Simulation summary

[r2SCAN] WLa2O6 [I-42m, #121]: optical permittivity ε_opt = 3.76, lowest zone-center optical phonon frequency = 46 1/cm, top of the phonon spectrum at Γ with the LO–TO correction applied = 986 1/cm
[r2SCAN] Sr4As2O [I4/mmm, #139]: optical permittivity ε_opt = 6.71
[r2SCAN] AcBiO2Se [Cm]: optical permittivity ε_opt = 6.52, lowest zone-center optical phonon frequency = 76 1/cm, top of the phonon spectrum at Γ with the LO–TO correction applied = 546 1/cm, average polar-mode frequency ⟨ω⟩ = 105 1/cm
[r2SCAN] Al3KCs2F12 [R-3m, #166]: optical permittivity ε_opt = 2.04, frequency of the lowest-lying optical mode = 36 1/cm, top of the phonon spectrum at Γ with the LO–TO correction applied = 788 1/cm, Pekar factor 1/ε_∞ − 1/ε_0 = 0.346
[r2SCAN] Mo2V2O11 [C2, #5]: optical permittivity ε_opt = 5.54
[r2SCAN] Li2SiO3 [Cmc21, #36]: optical permittivity ε_opt = 2.56, lowest zone-center optical phonon frequency = 210 1/cm, top of the phonon spectrum at Γ with the LO–TO correction applied = 1147 1/cm, average polar-mode frequency ⟨ω⟩ = 416 1/cm
[r2SCAN] high-temperature monoclinic BiPO4: optical permittivity ε_opt = 3.79, lowest zone-center optical phonon frequency = 51 1/cm, top of the phonon spectrum at Γ with the LO–TO correction applied = 1164 1/cm
[r2SCAN] Rb2SbF5 [Cmcm, #63]: optical permittivity ε_opt = 2.32, lowest zone-center optical phonon frequency = 34 1/cm, top of the phonon spectrum at Γ with the LO–TO correction applied = 559 1/cm
[r2SCAN] PdNa2Se2 [Cmc21, #36]: optical permittivity ε_opt = 7.28, lowest zone-center optical phonon frequency = 26 1/cm, top of the phonon spectrum at Γ with the LO–TO correction applied = 249 1/cm
[r2SCAN] BiB3S6 [P-6c2, #188]: optical permittivity ε_opt = 5.72
[r2SCAN] NaN3 [I4/mcm]: optical permittivity ε_opt = 2.71, frequency of the lowest-lying optical mode = 127 1/cm, top of the phonon spectrum at Γ with the LO–TO correction applied = 2196 1/cm, Pekar factor 1/ε_∞ − 1/ε_0 = 0.230 [experimental value: NaN3 (R-3m): electronic permittivity 2.2]
[r2SCAN] HgNa2I4 [I-42m, #121]: optical permittivity ε_opt = 3.57
[r2SCAN] Sn2SeBr2 [C2/m, #12]: optical permittivity ε_opt = 7.83
[r2SCAN] CaZn2P2 [P-3m1]: optical permittivity ε_opt = 9.65
[r2SCAN] WTiLi2O6 [R3, #146]: optical permittivity ε_opt = 4.29, lowest zone-center optical phonon frequency = 182 1/cm, top of the phonon spectrum at Γ with the LO–TO correction applied = 861 1/cm, average polar-mode frequency ⟨ω⟩ = 265 1/cm
[r2SCAN] ordered Hf0.5Zr0.5O2 [P-4m2, #115]: optical permittivity ε_opt = 4.90, frequency of the lowest-lying optical mode = 78 1/cm, top of the phonon spectrum at Γ with the LO–TO correction applied = 735 1/cm
[r2SCAN] ZrNI [Ama2, #40]: optical permittivity ε_opt = 5.58
[r2SCAN] PbMgSe2 [Pmmn]: optical permittivity ε_opt = 9.98
[r2SCAN] beta-GaO(OH) [Pmn21]: optical permittivity ε_opt = 3.64
[r2SCAN] NaBP2O7 [P21/c, #14]: optical permittivity ε_opt = 2.31
[LDA] ScS2CN [P21/m, #11]: optical permittivity ε_opt = 5.51, lowest zone-center optical phonon frequency = 9 1/cm, top of the phonon spectrum at Γ with the LO–TO correction applied = 2008 1/cm, summed width of the hyperbolic frequency windows = 239 1/cm, lowest polar phonon frequency = 9 1/cm
[r2SCAN] RaLiF3 [Pm-3m, #221]: optical permittivity ε_opt = 2.56
[r2SCAN] NaAg3Sc4S8 [P-3m1]: optical permittivity ε_opt = 8.09
[r2SCAN] SrRe2O8 [P-3]: optical permittivity ε_opt = 2.51, lowest zone-center optical phonon frequency = -26 1/cm, top of the phonon spectrum at Γ with the LO–TO correction applied = 1035 1/cm